crystal	symmetry	system	theory	lattice parameter a [Å]	c-axis length [Å]	calculated density [g/cm3]	avg. NN distance r_NN [Å]	shortest Pd–neighbor distance in the first coordination shell [Å]	longest Pd bond length in the first coordination shell [Å]
EuPdPtAs2	No. 129	+3% equibiaxial strain in (001)	DFT (PBE)	4.622	9.540	9.831	2.680	2.476	2.568